Calculated properties

r2SCAN meta-GGA predicts that Sr5LaMg6 (Immm) has a CIELAB lightness L* of 80, a colour parameter a* of 3, a CIELAB b* of 3 and a CIE 1976 a,b chroma of 4.